Simulation summary

[RPBE//rev-vdW-DF2] reaction RuO(cymene)* → Ru(cymene)* + O* on Ru(10-15) precovered with 8.9 O per nm², 1.69 nm² cell, cymene: p-cymene (remark: the layer rearranges into a higher form than its reference, and a lower one may exist; the layer has a lower arrangement that the search missed; the search may have missed a lower arrangement of the layer; the top lies below the separated reactants or products): Ea from the adsorbed reactant = -0.13 eV
[r²SCAN+rVV10//rev-vdW-DF2] reaction Rh(cod)(Cp)* → Rh(cyclo[CCHCHCHCH])(cod)* + H* on Rh(211) precovered with 1.1 (Cp) per nm², 1.78 nm² cell, cod: 1,5-cyclooctadiene (remark: the same calculation in rev-vdW-DF2 missed its lab check on clean surfaces' barriers; an adsorbate's ring lies on the surface, and has nearly left its metal; the slab's lower magnetic state isn't used): Ea from the adsorbed reactant = 0.46 eV
[RPBE//rev-vdW-DF2] dissociation of Ir(acac)3* into Ir(acac)2* and acac* on Ir(111) with 23.0 preadsorbed B atoms per nm², 1.61 nm² cell, acac: acetylacetonate (remark: the layer has a lower arrangement that the search missed; the search may have missed a lower arrangement of the layer; the path may rise further; only an estimate, as no saddle converged): Ea from the adsorbed reactant = 2.70 eV, transition-state level on the energy profile, with the gas-phase reactant as zero = 2.46 eV
[rev-vdW-DF2] the reaction H2* → 2 H* on Al/Sc-terminated Al3Sc(111) precovered with 8.6 Cl per nm², 1.16 nm² cell (remark: this method missed its lab check on clean surfaces' barriers): Ea from the adsorbed reactant = 0.56 eV, activation energy of the reverse reaction from the separately adsorbed products = 1.08 eV, transition-state level on the energy profile, with the gas-phase reactant as zero = 0.50 eV
[rev-vdW-DF2] dissociation of one CH3CH(CH2)CH3 ligand from adsorbed Al(CH3CH(CH2)CH3)3, giving Al(CH3CH(CH2)CH3)2* and CH3CH(CH2)CH3*, on Al-terminated RuAl(100) at an Cl precoverage of 3.7 nm⁻², supercell area of 1.61 nm² (remark: this method missed its lab check on clean surfaces' barriers): Ea from the adsorbed reactant = 0.70 eV, transition-state level on the energy profile, with the gas-phase reactant as zero = -1.32 eV, ΔEa,app (covered − clean), with gas-phase reference states = -0.34 eV
[optB88-vdW//rev-vdW-DF2] HCOOH(ads) → COOH(ads) + H(ads) on acetylacetonate-covered Mo(110) (2.3 ligands/nm²), 1.75 nm² cell, acac: acetylacetonate (remark: the same calculation in rev-vdW-DF2 missed its lab check on clean surfaces' barriers; the layer has a lower arrangement that the search missed; the saddle is mainly another motion than the bond's breaking): Ea from the adsorbed reactant = 0.20 eV, activation energy of the reverse reaction from the separately adsorbed products = 0.46 eV
[rev-vdW-DF2] SiCl3I(ads) → SiCl3(ads) + I(ads) on tetragonal MoSi2(110) (Mo/Si termination) (remark: this method missed its lab check): Ea from the adsorbed reactant = 0.16 eV, transition-state level on the energy profile, with the gas-phase reactant as zero = -2.14 eV
[RPBE//rev-vdW-DF2] the reaction Cu(dmap)2* → Cu(CH3N(CH3)CH2CH(CH2)O)(dmap)* + H* on Al-terminated θ-CuAl2(001) precovered with 1.6 dmap per nm², 1.83 nm² cell, dmap: 1-dimethylamino-2-propoxide (remark: the layer rearranges into a higher form than its reference, and a lower one may exist; the surface itself rearranges): Ea from the adsorbed reactant = 2.18 eV
[r²SCAN+rVV10//rev-vdW-DF2] decomposition CCCHC(C)O* → CHCC* + CCO* on CuAl(001) in its η2 phase (Al/Cu-terminated, axes b < c < a) (remark: the same calculation in rev-vdW-DF2 missed its lab check; the surface itself rearranges; a much lower path may exist): Ea from the adsorbed reactant = 1.46 eV
[r²SCAN+rVV10//rev-vdW-DF2] the reaction SiH2Cl2* → SiHCl2* + H* on Si-terminated C54-TiSi2(111) precovered with 3.9 (Cp) per nm², 1.82 nm² cell (remark: the same calculation in rev-vdW-DF2 missed its lab check on clean surfaces' barriers; the layer has a lower arrangement that the search missed; the barrier may be too high, as the path starts above the reactants' lowest state; the surface itself rearranges; the layer rearranges into a higher form than its reference, and a lower one may exist; the saddle is mainly another motion than the bond's breaking): Ea from the adsorbed reactant = 1.07 eV, transition-state level on the energy profile, with the gas-phase reactant as zero = 0.71 eV
[r²SCAN+rVV10//rev-vdW-DF2] decomposition of surface-bound SiH3Cl to surface-bound SiH2Cl and H on Si-terminated PtSi(011) (b < a < c) bearing an Si precoverage of 15.8 per nm², supercell area of 1.58 nm² (remark: the same calculation in rev-vdW-DF2 missed its lab check on clean surfaces' barriers; the search may have missed a lower arrangement of the layer): Ea from the adsorbed reactant = 0.58 eV, transition-state level on the energy profile, with the gas-phase reactant as zero = 0.20 eV
[rev-vdW-DF2] the reaction SiCl4* → SiCl3* + Cl* on Si-terminated NbSi2(10-12) precovered with 3.3 N(CH3)2 per nm², 1.53 nm² cell (remark: this method missed its lab check on clean surfaces' barriers; the search may have missed a lower arrangement of the layer): Ea from the adsorbed reactant = 0.91 eV, transition-state level on the energy profile, with the gas-phase reactant as zero = 0.45 eV, ΔEa,app (covered − clean), with gas-phase reference states = 0.41 eV
[rev-vdW-DF2] reaction Hf(N(CH3)2)3(Cp)* → Hf(N(CH3)2)3* + (Cp)* on Si-terminated HfSi(210) (axes b < c < a) (remark: this method missed its lab check; DFT didn't follow the whole path): Ea from the adsorbed reactant = 0.48 eV, transition-state level on the energy profile, with the gas-phase reactant as zero = -1.14 eV
[optB88-vdW//rev-vdW-DF2] the reaction RuCl2(CO)3* → RuCl2(CO)2* + CO* on Ru/Si-terminated CsCl-type RuSi(110) precovered with 5.1 Cl per nm², 0.97 nm² cell (remark: the same calculation in rev-vdW-DF2 missed its lab check on clean surfaces' barriers; the surface itself rearranges; an adsorbed state may be short-lived; the saddle has no imaginary mode on a rigid slab; the layer rearranges into a higher form than its reference, and a lower one may exist): Ea from the adsorbed reactant = 0.71 eV
[RPBE//rev-vdW-DF2] the reaction AlHI2* → AlHI* + I* on Al-terminated D023-ZrAl3(110): Ea from the adsorbed reactant = 0.15 eV, transition-state level on the energy profile, with the gas-phase reactant as zero = -1.62 eV
[RPBE//rev-vdW-DF2] loss of one H atom from adsorbed CH3CH to the Hf/N-terminated HfN(100) surface, leaving CH3C* and H*: Ea from the adsorbed reactant = 1.62 eV
[r²SCAN+rVV10//rev-vdW-DF2] the reaction CH3CH(CH3)NCC* → CH3CH(CH3)N* + C2* on Co/Si-terminated CoSi2(110) (remark: the same calculation in rev-vdW-DF2 missed its lab check): Ea from the adsorbed reactant = 0.56 eV
[rev-vdW-DF2] elementary step Ti(N(CH3)2)2(NH3)Cl2(ads) → Ti(N(CH3)2)2(NH2)Cl2(ads) + H(ads) on N/Ti-terminated TiN(100) (remark: this method missed its lab check): Ea from the adsorbed reactant = 1.33 eV
[RPBE//rev-vdW-DF2] surface reaction Al(N(CH3)2)2Cl(ads) → Al(N(CH3)2)Cl(ads) + N(CH3)2(ads) on NiAl(100) with Al termination: Ea from the adsorbed reactant = 0.75 eV, transition-state level on the energy profile, with the gas-phase reactant as zero = -1.22 eV
[RPBE//rev-vdW-DF2] adsorbed Si3H8 splitting into adsorbed SiH3SiH2 and adsorbed SiH3 on the Si-terminated (10-12) facet of TaSi2, precovered with 3.9 N(CH3)2 nm⁻², supercell area of 1.53 nm² (remark: an adsorbed state may be short-lived; it may split as it lands; the surface itself rearranges; the layer rearranges into a higher form than its reference, and a lower one may exist; only an estimate, as no saddle converged; the reactant is unbound in this method, so this means little): Ea from the adsorbed reactant = 2.24 eV
[RPBE//rev-vdW-DF2] CH3C(CH2)OH* → CH3C(CH)OH* + H* on Pt(111): Ea from the adsorbed reactant = 0.82 eV, transition-state level on the energy profile, with the gas-phase reactant as zero = 0.44 eV
[optB88-vdW//rev-vdW-DF2] dissociation of adsorbed SiH4 into adsorbed SiH3 and adsorbed H on the Si-terminated (011) surface of IrSi (b < a < c setting) precovered with 8.9 Cl per nm², supercell area of 1.57 nm² (remark: the same calculation in rev-vdW-DF2 missed its lab check on clean surfaces' barriers): Ea from the adsorbed reactant = 0.56 eV, activation energy of the reverse reaction from the separately adsorbed products = 1.68 eV
[optB88-vdW//rev-vdW-DF2] splitting of W(CO)4* into co-products W(CO)3* and CO* on the (110) face of tungsten (remark: the same calculation in rev-vdW-DF2 missed its lab check; a ligand is bound by another atom than usual): Ea from the adsorbed reactant = 0.82 eV
[optB88-vdW//rev-vdW-DF2] SiCl4* → SiCl3* + Cl* on a NiSi(111) slab (Ni/Si-terminated) with a preadsorbed Cl coverage of 6.9 nm⁻², supercell area of 1.16 nm² (remark: the same calculation in rev-vdW-DF2 missed its lab check on clean surfaces' barriers; the saddle has no imaginary mode on a rigid slab; the saddle is mainly another motion than the bond's breaking): Ea from the adsorbed reactant = 2.07 eV, transition-state level on the energy profile, with the gas-phase reactant as zero = 1.55 eV, ΔEa,app (covered − clean), with gas-phase reference states = 1.52 eV